DFT results

According to r2SCAN+rVV10, a-Hf₂₀.₅Al₁₅.₄O₆₄.₁ (remark: a learned potential made the glass) has a constant-volume specific heat (harmonic approximation, 500 K) of 0.426 kJ/(kg K) and a constant-volume specific heat (harmonic approximation, 600 K) of 0.444 kJ/(kg K).
At the r2SCAN+rVV10 level, a-Si₁₉.₄P₈.₂Al₅.₃O₆₇.₂ (remark: a learned potential made the glass) shows a constant-volume specific heat (harmonic approximation, 500 K) of 0.966 kJ/(kg K) and a constant-volume specific heat (harmonic approximation, 600 K) of 1.03 kJ/(kg K).
At the r2SCAN+rVV10 level, amorphous Zr67Lu33 oxynitride with 50% N (remark: a learned potential made the glass) shows a constant-volume specific heat (harmonic approximation, 500 K) of 0.394 kJ/(kg K) and a constant-volume specific heat (harmonic approximation, 600 K) of 0.406 kJ/(kg K).
According to r2SCAN+rVV10, a-GaTe (atomic ratio Ga:Te = 23:77) (remark: a learned potential made the glass) has a constant-volume specific heat (harmonic approximation, 500 K) of 0.216 kJ/(kg K) and a constant-volume specific heat (harmonic approximation, 600 K) of 0.217 kJ/(kg K).
At the r2SCAN+rVV10 level, a-BN:H (46 at.% B, 27 at.% N and 27 at.% H, 2.363 g/cc) (remark: a learned potential made the glass; the glass is under strong stress) shows a constant-volume specific heat (harmonic approximation, 100 K) of 0.152 kJ/(kg K), a constant-volume specific heat (harmonic approximation, 150 K) of 0.337 kJ/(kg K), a constant-volume specific heat (harmonic approximation, 200 K) of 0.552 kJ/(kg K), a constant-volume specific heat (harmonic approximation, 250 K) of 0.773 kJ/(kg K), a constant-volume specific heat (harmonic approximation, 300 K) of 0.985 kJ/(kg K) and a constant-volume specific heat (harmonic approximation, 400 K) of 1.35 kJ/(kg K).
At the r2SCAN+rVV10 level, a-Al₁₇Hf₇.₂Zr₆.₉Si₅.₁O₆₃.₈ (remark: a learned potential made the glass) shows a constant-volume specific heat (harmonic approximation, 500 K) of 0.600 kJ/(kg K) and a constant-volume specific heat (harmonic approximation, 600 K) of 0.628 kJ/(kg K).
According to r2SCAN+rVV10, a-Si–La–O–N (24.4 at.% Si, 12.6 at.% La, 53.5 at.% O and 9.4 at.% N) (remark: a learned potential made the glass) has a constant-volume specific heat (harmonic approximation, 500 K) of 0.604 kJ/(kg K) and a constant-volume specific heat (harmonic approximation, 600 K) of 0.636 kJ/(kg K).
According to r2SCAN+rVV10, a-BCN:H (58 at.% B, 8 at.% C, 29 at.% N and 5 at.% H, 2.771 g/cc) (remark: a learned potential made the glass) has a constant-volume specific heat (harmonic approximation, 100 K) of 0.114 kJ/(kg K), a constant-volume specific heat (harmonic approximation, 150 K) of 0.284 kJ/(kg K), a constant-volume specific heat (harmonic approximation, 200 K) of 0.489 kJ/(kg K), a constant-volume specific heat (harmonic approximation, 250 K) of 0.698 kJ/(kg K), a constant-volume specific heat (harmonic approximation, 300 K) of 0.893 kJ/(kg K) and a constant-volume specific heat (harmonic approximation, 400 K) of 1.22 kJ/(kg K).
According to r²SCAN, CoHfNb metallic glass (atomic ratio Co:Hf:Nb = 67:20:13) (remark: a learned potential made the glass) has a constant-volume specific heat (harmonic approximation, 100 K) of 0.180 kJ/(kg K), a constant-volume specific heat (harmonic approximation, 150 K) of 0.228 kJ/(kg K), a constant-volume specific heat (harmonic approximation, 200 K) of 0.250 kJ/(kg K), a constant-volume specific heat (harmonic approximation, 250 K) of 0.262 kJ/(kg K), a constant-volume specific heat (harmonic approximation, 300 K) of 0.269 kJ/(kg K) and a constant-volume specific heat (harmonic approximation, 400 K) of 0.276 kJ/(kg K).
At the r2SCAN+rVV10 level, a-Sn₁₅.₉In₁₂.₄Zr₅Ge₂.₁O₆₄.₆ (remark: a learned potential made the glass) shows a constant-volume specific heat (harmonic approximation, 500 K) of 0.451 kJ/(kg K) and a constant-volume specific heat (harmonic approximation, 600 K) of 0.466 kJ/(kg K).
At the r2SCAN+rVV10 level, a-Zn₁₂Sn₁₁.₂In₉.₆Ga₇.₂O₅₉.₈ (remark: a learned potential made the glass) shows a constant-volume specific heat (harmonic approximation, 500 K) of 0.480 kJ/(kg K) and a constant-volume specific heat (harmonic approximation, 600 K) of 0.495 kJ/(kg K).
At the r2SCAN+rVV10 level, amorphous Zr72Zn28 oxide (remark: a learned potential made the glass) shows a constant-volume specific heat (harmonic approximation, 500 K) of 0.548 kJ/(kg K) and a constant-volume specific heat (harmonic approximation, 600 K) of 0.565 kJ/(kg K).
According to r2SCAN+rVV10, a-AsSbTeSe (atomic ratio As:Sb:Te:Se = 21:16:13:50) (remark: a learned potential made the glass) has a constant-volume specific heat (harmonic approximation, 500 K) of 0.269 kJ/(kg K) and a constant-volume specific heat (harmonic approximation, 600 K) of 0.270 kJ/(kg K).
At the r2SCAN+rVV10 level, amorphous Si94Ca6 oxynitride with 27% N (remark: a learned potential made the glass; the cells have voids) shows a constant-volume specific heat (harmonic approximation, 100 K) of 0.233 kJ/(kg K), a constant-volume specific heat (harmonic approximation, 150 K) of 0.383 kJ/(kg K), a constant-volume specific heat (harmonic approximation, 200 K) of 0.513 kJ/(kg K), a constant-volume specific heat (harmonic approximation, 250 K) of 0.624 kJ/(kg K), a constant-volume specific heat (harmonic approximation, 300 K) of 0.718 kJ/(kg K) and a constant-volume specific heat (harmonic approximation, 400 K) of 0.861 kJ/(kg K).
At the r²SCAN level, FeMoB metallic glass (atomic ratio Fe:Mo:B = 73:5:22) (remark: a learned potential made the glass) shows a constant-volume specific heat (harmonic approximation, 100 K) of 0.221 kJ/(kg K), a constant-volume specific heat (harmonic approximation, 150 K) of 0.319 kJ/(kg K), a constant-volume specific heat (harmonic approximation, 200 K) of 0.379 kJ/(kg K), a constant-volume specific heat (harmonic approximation, 250 K) of 0.417 kJ/(kg K), a constant-volume specific heat (harmonic approximation, 300 K) of 0.442 kJ/(kg K) and a constant-volume specific heat (harmonic approximation, 400 K) of 0.472 kJ/(kg K).
According to r2SCAN+rVV10, a-GeSbTeS (atomic ratio Ge:Sb:Te:S = 20:7:23:50) (remark: a learned potential made the glass) has a constant-volume specific heat (harmonic approximation, 500 K) of 0.352 kJ/(kg K) and a constant-volume specific heat (harmonic approximation, 600 K) of 0.356 kJ/(kg K).